compound & space group & functional & result \\
\hline
silicon monoselenide & Cmc2$_{1}$, #36 & r2SCAN+rVV10 & m*$_{DOS}$,h 1.8 mₑ; hole effective density of states (Nv) at 300 K 6.2e+19 per cm³; E(VB) − E(VB−1) 1.42 eV \\
V5O12 & C2 & r2SCAN+U & DOS effective mass m$_{d}$* of the conduction band 5.3 mₑ; conduction-band effective DOS at 300 K 3.1e+20 per cm³; energy distance to the next-lowest conduction band with the same spin orientation 0.01 eV; spin splitting between the conduction band edges 0.05 eV; effective mass of a hole (m*$_{h}$) 6.4 mₑ; m*$_{DOS}$,h 8.1 mₑ \\
Ba$_{4}$Mg$_{3}$Ga$_{2}$ & C2/m, #12 & r2SCAN & number of electrons in occupied 5p states per Ba atom 6.0; centre of gravity of the occupied Ba 5p states with respect to the Fermi energy -14.23 eV; number of electrons in occupied 4s states per Ga atom 1.7; centre of gravity of the occupied Ga 4s states with respect to the Fermi energy -5.71 eV; number of electrons in occupied 4p states per Ga atom 3.4; centre of gravity of the occupied Ga 4p states with respect to the Fermi energy -1.34 eV \\
Hg2SiF5 & Cm & r2SCAN+rVV10 & second-order elastic constant C$_{44}$ 15.5 GPa; second-order elastic constant C$_{55}$ 4.0 GPa; second-order elastic constant C$_{66}$ 2.5 GPa; second-order elastic constant C$_{15}$ 6.2 GPa; second-order elastic constant C$_{25}$ 5.6 GPa; second-order elastic constant C$_{35}$ 5.4 GPa \\